amorphous GeSe2, one NH3 molecule, at one cell's bottleneck, centred 2.15 Å from the nearest atom of the undisturbed glass, closest contact H to Se 2.62 Å by r²SCAN on r²SCAN+rVV10 geometries (remark: not checked against measurements; a learned potential made the glass; one of the path's saddles is unconfirmed, so the barrier may be too low; a lower path may be missing) => ETS − E_gas for permeation (TS: highest point of the easiest path through the glass, gas: free-gas reference state) 0.47 eV, diffusion energy barrier ΔE_diff (top of the easiest pathway through the glass, with the lowest-energy site as zero) 1.33 eV
vitreous GeO2, one H2O molecule, at the limiting aperture of a single model cell, centered 2.01 Å from the closest atom of the undeformed glass, with a nearest contact of 1.93 Å from diffusant H to network O by PBE0-D3(BJ) on r²SCAN+rVV10 geometries (remark: not checked against measurements; a learned potential made the glass; one of the path's saddles is unconfirmed, so the barrier may be too low; a lower path may be missing) => ETS − E_gas for permeation (TS: highest point of the easiest path through the glass, gas: free-gas reference state) 0.04 eV, diffusion energy barrier ΔE_diff (top of the easiest pathway through the glass, with the lowest-energy site as zero) 1.18 eV
vitreous CaMgSi2O6, one He atom, at one cell's bottleneck, in a ring of 2 Mg, 3 Si and 5 O atoms, centred 1.86 Å from the nearest atom of the undisturbed glass, closest contact He to O 2.12 Å by r²SCAN+rVV10 (remark: not checked against measurements; a learned potential made the glass) => ETS − E_gas for permeation (TS: highest point of the easiest path through the glass, gas: free-gas reference state) 1.05 eV, diffusion energy barrier ΔE_diff (top of the easiest pathway through the glass, with the lowest-energy site as zero) 0.96 eV, ΔE_ZPE for the barrier to permeation 0.07 eV
vitreous Y2Si2O7, one triplet O2 molecule, at one cell's bottleneck, in a ring of 2 Y, 3 Si and 5 O atoms, centred 1.28 Å from the nearest atom of the undisturbed glass, closest contact O to O 2.30 Å by PBE0-D3(BJ) on r²SCAN+rVV10 geometries (remark: not checked against measurements; a learned potential made the glass; bonds of the glass change; the search can miss sites where the gas takes an electron or reacts; the gas is partly an ion, which semilocal DFT favours; a lower path may be missing) => ETS − E_gas for permeation (TS: highest point of the easiest path through the glass, gas: free-gas reference state) 3.41 eV, diffusion energy barrier ΔE_diff (top of the easiest pathway through the glass, with the lowest-energy site as zero) 2.89 eV
vitreous SnO2, one H2 molecule, at one cell's bottleneck, in a ring of 4 Sn and 4 O atoms, centred 1.6 Å from the nearest atom of the undisturbed glass, closest contact H to O 1.79 Å by PBE0-D3(BJ) on r²SCAN+rVV10 geometries (remark: not checked against measurements; a learned potential made the glass; for the intact gas, which may also react with the glass) => ETS − E_gas for permeation (TS: highest point of the easiest path through the glass, gas: free-gas reference state) 2.93 eV, diffusion energy barrier ΔE_diff (top of the easiest pathway through the glass, with the lowest-energy site as zero) 3.11 eV
amorphous SiOCN network in which 11% of the atoms are hydrogen (simulation cell Si40O40N18C10H14), one He atom, at one cell's bottleneck, in a ring of 8 Si, 2 C, 1 N and 5 O atoms, centred 2.14 Å from the nearest atom of the undisturbed glass, closest contact He to H 2.19 Å by rev-vdW-DF2 on r²SCAN+rVV10 geometries (remark: not checked against measurements; the glass is a bond-switching model) => ETS − E_gas for permeation (TS: highest point of the easiest path through the glass, gas: free-gas reference state) 0.33 eV, diffusion energy barrier ΔE_diff (top of the easiest pathway through the glass, with the lowest-energy site as zero) 0.39 eV
vitreous ZnSnO3, one Ne atom, at the limiting aperture of a single model cell, centered 1.04 Å from the closest atom of the undeformed glass, with a nearest contact of 2.11 Å from diffusant Ne to network Zn by PBE0-D3(BJ) on r²SCAN+rVV10 geometries (remark: not checked against measurements; a learned potential made the glass; bonds of the glass change; the gas only turns or shifts at the saddle) => ETS − E_gas for permeation (TS: highest point of the easiest path through the glass, gas: free-gas reference state) 2.16 eV, diffusion energy barrier ΔE_diff (top of the easiest pathway through the glass, with the lowest-energy site as zero) 1.50 eV
vitreous MgAl2O4, one Ne atom, at one cell's bottleneck, in a ring of 5 Al, 1 Mg and 6 O atoms, centred 1.8 Å from the nearest atom of the undisturbed glass, closest contact Ne to Mg 2.08 Å by r²SCAN+rVV10 (remark: not checked against measurements; a learned potential made the glass) => ETS − E_gas for permeation (TS: highest point of the easiest path through the glass, gas: free-gas reference state) 2.07 eV, diffusion energy barrier ΔE_diff (top of the easiest pathway through the glass, with the lowest-energy site as zero) 2.11 eV, ΔE_ZPE for the barrier to permeation 0.05 eV
vitreous GeSe, one N2 molecule, at one cell's bottleneck, in a ring of 8 Ge and 5 Se atoms, centred 2.01 Å from the nearest atom of the undisturbed glass, closest contact N to Se 2.78 Å by PBE0-D3(BJ) on r²SCAN+rVV10 geometries (remark: not checked against measurements; a learned potential made the glass; the barrier is only a lower bound for its path; a lower path may be missing; the top is approximate, as no saddle converged) => ETS − E_gas for permeation (TS: highest point of the easiest path through the glass, gas: free-gas reference state) 1.42 eV, diffusion energy barrier ΔE_diff (top of the easiest pathway through the glass, with the lowest-energy site as zero) 1.65 eV
vitreous Nb2O5, one H2O molecule by rev-vdW-DF2 on r²SCAN+rVV10 geometries (remark: not checked against measurements; a learned potential made the glass; for the intact gas, which may also react with the glass; in some cells one of the path's saddles is unconfirmed, so the barrier may be too low, or a lower path may be missing, or what the saddle joins is unconfirmed, or the barrier is only a lower bound for its path, or the energy may include a settling of the glass) => overall permeation barrier along the optimal minimum-energy path (MEP) through the glass, referenced to the isolated gas species (5-cell median) 0.22 eV
vitreous HfAl2O5, one H2 molecule, at one cell's bottleneck, in a ring of 3 Al, 2 Hf and 5 O atoms, centred 1.59 Å from the nearest atom of the undisturbed glass, closest contact H to O 1.93 Å by r²SCAN on r²SCAN+rVV10 geometries (remark: not checked against measurements; a learned potential made the glass; bonds of the glass change; for the intact gas, which may also react with the glass) => ETS − E_gas for permeation (TS: highest point of the easiest path through the glass, gas: free-gas reference state) 2.01 eV, diffusion energy barrier ΔE_diff (top of the easiest pathway through the glass, with the lowest-energy site as zero) 1.55 eV